First-principles data

HgBeTe2 (Pmc21) was studied in r²SCAN and r²SCAN+rVV10, where its refractive indices for light polarised (along a) equals 2.975, its refractive indices for light polarised (along b) equals 3.088 and its refractive indices for light polarised (along c) equals 3.067.
Within r²SCAN+rVV10, RbCaSb (P4/nmm) (at 300 K) is found to have a frequency below which heat is carried (50%) of 36 cm-1 and a frequency below which heat is carried (90%) of 177 cm-1.
Within HSE06 + spin-orbit coupling, holes in ZnSnF6 (R-3) is found to have a Seebeck coefficient at 900 K (doping 1e+18 per cm³) of 856 μV/K, a Seebeck coefficient at 900 K (doping 1e+19 per cm³) of 658 μV/K, a Seebeck coefficient at 900 K (doping 1e+20 per cm³) of 459 μV/K and a Seebeck coefficient at 900 K (doping 1e+21 per cm³) of 260 μV/K.
Cu2InGaTe4 (I-4) was studied in r²SCAN+rVV10, where its energy above hull equals 4 meV/atom, its cohesive energy equals 3.32 eV/atom, its density equals 6.02 g/cm³ and its formation energy with spin-orbit coupling equals -0.315 eV/atom.
Hole carriers in Ca3Pb (Pm-3m) was studied in r²SCAN + spin-orbit coupling (remark: The undoped crystal's own electrons and holes change the coefficient by 10 μV/K or more up to 10²⁰ per cm³ at 300 K, up to 10²¹ at 600 K and up to 10²¹ at 900 K, and the second set's often at heavier doping and lower temperature too. Those values, of which some even have their sign reversed, hang on the overlap, and on giving electrons and holes the same relaxation time. r2SCAN can close a real gap. HSE06 gives these bands no gap), where its Seebeck coefficient at 600 K (doping 1e+18 per cm³) equals -22 μV/K, its Seebeck coefficient at 600 K (doping 1e+19 per cm³) equals -22 μV/K, its Seebeck coefficient at 600 K (doping 1e+20 per cm³) equals -11 μV/K and its Seebeck coefficient at 600 K (doping 1e+21 per cm³) equals 66 μV/K.
CuZn3InS5 (P1) was studied in r²SCAN, where its static permittivity equals 9.2.
Within r²SCAN+U, SrFe3O(PO4)3 (P21/m) (at 600 K) is found to have a frequency below which heat is carried (50%) of 59 cm-1 and a frequency below which heat is carried (90%) of 266 cm-1.
Within r²SCAN, perovskite SrIrO3 (Pnma) (at 300 K) is found to have a lattice thermal conductivity of 3.8 W/(m K), an isotopically pure lattice thermal conductivity of 3.8 W/(m K), a lattice thermal conductivity in 100 nm grains of 3.0 W/(m K), a lattice thermal diffusivity of 1.4 mm²/s, an isochoric heat capacity of 2.77 MJ/(m³ K) and a heat capacity weighted anharmonic linewidth percent of frequency of 4.0.
Within r²SCAN+U, O'3-sodium nickel dioxide (C2/m) (at 300 K) is found to have a lattice thermal conductivity (a) of 13 W/(m K), a lattice thermal conductivity (b) of 30 W/(m K) and a lattice thermal conductivity (c) of 8.6 W/(m K).
Within r²SCAN + spin-orbit coupling, hole carriers in Y2CuInS4 (Cmcm) (remark: The undoped crystal's own electrons and holes change the coefficient by 10 μV/K or more up to 10¹⁸ per cm³ at 900 K, and the second set's often at heavier doping and lower temperature too. Those values hang on the gap, and on giving electrons and holes the same relaxation time. r2SCAN usually makes a gap too narrow. HSE06 gives these bands a gap of 1.35 eV) is found to have a Seebeck coefficient at 300 K (doping 1e+18 per cm³) of 452 μV/K, a Seebeck coefficient at 300 K (doping 1e+19 per cm³) of 259 μV/K, a Seebeck coefficient at 300 K (doping 1e+20 per cm³) of 97 μV/K and a Seebeck coefficient at 300 K (doping 1e+21 per cm³) of 49 μV/K.
Within HSE06 + spin-orbit coupling, holes in Ca3WO6 (R-3) (remark: The holes are so heavy that they may hop rather than move in bands, which the calculation assumes) is found to have a Seebeck coefficient at 900 K (doping 1e+18 per cm³) of 856 μV/K, a Seebeck coefficient at 900 K (doping 1e+19 per cm³) of 658 μV/K, a Seebeck coefficient at 900 K (doping 1e+20 per cm³) of 459 μV/K and a Seebeck coefficient at 900 K (doping 1e+21 per cm³) of 261 μV/K.
NaBeAs (P63/mmc) was studied in HSE06 + spin-orbit coupling, where its undoped carriers of each sign (900 K) equals 1.2e+15 per cm³.
Within r²SCAN, Ca4V2O9 (P-3c1) (remark: has imaginary modes) is found to have a most imaginary phonon frequency of -33 cm-1, a highest phonon frequency of 775 cm-1 and a highest longitudinal phonon frequency at gamma of 775 cm-1.
Within r²SCAN + spin-orbit coupling, holes in Bi2Te2O7 (C2/m) is found to have a Seebeck coefficient at 600 K (doping 1e+18 per cm³) of 719 μV/K, a Seebeck coefficient at 600 K (doping 1e+19 per cm³) of 520 μV/K, a Seebeck coefficient at 600 K (doping 1e+20 per cm³) of 322 μV/K and a Seebeck coefficient at 600 K (doping 1e+21 per cm³) of 128 μV/K.
Within r²SCAN+U, Ba3LaMn2O8 (Amm2) (remark: has imaginary modes; without LO-TO splitting) is found to have a top optical phonon of 516 cm⁻¹.
Within r²SCAN+U, Co5RhO8 (R-3m) (at 300 K) is found to have a frequency below which heat is carried (50%) of 92 cm-1 and a frequency below which heat is carried (90%) of 230 cm-1.
Zn2Fe3RhO8 (R-3m) (at 300 K) was studied in r²SCAN+U, where its cubic forces at classical thermal displacements percent of harmonic equals 16, its four phonon percent of heat carrying phonons scattering equals 5 and its tunnelling percent of conductivity equals 2.
K2FeF5 (C2/m) was studied in HSE06, where its electronic permittivity equals 2.15, its refractive index equals 1.47, its birefringence equals 0.017, its reflectance below the gap equals 0.036 and its electronic polarisability equals 7.89 Å³ per formula unit.
Within r²SCAN+rVV10 and r²SCAN, alpha-NaFeO2-type KBiSe2 is found to have a strongest infrared line of 62 cm-1, a strongest infrared line's intensity of 592 km/mol, a total infrared intensity of 1226 km/mol and a highest polar longitudinal frequency of 194 cm-1.
Within r²SCAN+U, BaVSi2O7 (Cmcm) is found to have a rms displacement along one axis at 0 K (Ba) of 0.036 Å, a rms displacement along one axis at 0 K (V) of 0.038 Å, a rms displacement along one axis at 0 K (Si) of 0.040 Å and a rms displacement along one axis at 0 K (O) of 0.059 Å.
Holes in rock-salt CsF (Fm-3m) was studied in HSE06 + spin-orbit coupling, where its Seebeck coefficient at 900 K (doping 1e+18 per cm³) equals 896 μV/K, its Seebeck coefficient at 900 K (doping 1e+19 per cm³) equals 698 μV/K, its Seebeck coefficient at 900 K (doping 1e+20 per cm³) equals 500 μV/K and its Seebeck coefficient at 900 K (doping 1e+21 per cm³) equals 305 μV/K.
Nb2P4O15 (P21) was studied in r²SCAN, where its largest longitudinal e equals 0.08 C/m², its largest longitudinal d equals 1.6 pC/N, its largest shear d equals 1.5 pC/N, its size of hydrostatic d equals 1.3 pC/N, its largest longitudinal g equals 27.2 mV m/N and its largest thickness coupling k2 equals 0.2 %.
ScTe (scandium monotelluride) (P63/mmc) was studied in r²SCAN, where its thermal pressure at 300 K (a) equals 2.7 MPa/K, its thermal pressure at 300 K (b) equals 2.7 MPa/K and its thermal pressure at 300 K (c) equals 3.0 MPa/K.
Within r²SCAN, ilmenite-type MgGeO3 (R-3) (at 600 K) is found to have a median free path (heat carriers) of 24 nm, a median speed (heat carriers) of 4.3 km/s and a median lifetime (heat carriers) of 4.8 ps.
Ba2SrIn2As4 (C2/m) was studied in HSE06 + spin-orbit coupling, where its undoped Seebeck coefficient (best conducting, 600 K) equals -704 μV/K, its undoped Seebeck coefficient (best conducting, 900 K) equals -503 μV/K, its undoped Seebeck coefficient (second, 600 K) equals 415 μV/K, its undoped Seebeck coefficient (second, 900 K) equals 366 μV/K, its undoped Seebeck coefficient (third, 600 K) equals 50 μV/K and its undoped Seebeck coefficient (third, 900 K) equals 30 μV/K.
Within r²SCAN+U and HSE06, MgTi2VO6 (R3) is found to have an elastic constant (C11) of 319 GPa, an elastic constant (C12) of 137 GPa, an elastic constant (C13) of 122 GPa, an elastic constant (C33) of 284 GPa, an elastic constant (C44) of 82.3 GPa and an elastic constant (C14) of 7.6 GPa.
Cu2ZnSiSe4 (copper zinc silicon selenide) (Pmn21) was studied in r²SCAN, where its band gap's slope at 300 K (by thermal expansion) equals -0.12 meV/K, its band gap's zero point shift (by thermal expansion) equals -22 meV and its band gap's shift at 300 K (by thermal expansion) equals -44 meV.
Within r²SCAN, Cu2MgSnSe4 (copper magnesium tin selenide) (P-42m) is found to have a rms displacement along one axis at 298 K (Cu) of 0.140 Å, a rms displacement along one axis at 298 K (Mg) of 0.120 Å, a rms displacement along one axis at 298 K (Sn) of 0.102 Å and a rms displacement along one axis at 298 K (Se) of 0.108 Å.
Within r²SCAN+U and HSE06, Cu2CoSiO5 (C2/m) is found to have an electronic permittivity of 3.60, an ionic permittivity of 4.75, a refractive index of 1.90, a birefringence of 0.081, a reflectance below the gap of 0.096 and an electronic polarisability of 11.4 Å³ per formula unit.
Holes in ZnO (P63mc) was studied in r²SCAN + spin-orbit coupling (remark: The undoped crystal's own electrons and holes change the coefficient by 10 μV/K or more up to 10¹⁸ per cm³ at 900 K, and the second set's often at heavier doping and lower temperature too. Those values hang on the gap, and on giving electrons and holes the same relaxation time. r2SCAN usually makes a gap too narrow. HSE06 gives these bands a gap of 2.45 eV), where its Seebeck coefficient at 900 K (doping 1e+18 per cm³) equals 752 μV/K, its Seebeck coefficient at 900 K (doping 1e+19 per cm³) equals 602 μV/K, its Seebeck coefficient at 900 K (doping 1e+20 per cm³) equals 405 μV/K and its Seebeck coefficient at 900 K (doping 1e+21 per cm³) equals 214 μV/K.
CuInW2O8 (C2/c) was studied in r²SCAN, where its static permittivity equals 17.9.
Within HSE06 + spin-orbit coupling, electrons in YScWO6 (P-31c) is found to have a Seebeck coefficient at 300 K (doping 1e+18 per cm³) of -682 μV/K, a Seebeck coefficient at 300 K (doping 1e+19 per cm³) of -485 μV/K, a Seebeck coefficient at 300 K (doping 1e+20 per cm³) of -299 μV/K and a Seebeck coefficient at 300 K (doping 1e+21 per cm³) of -144 μV/K.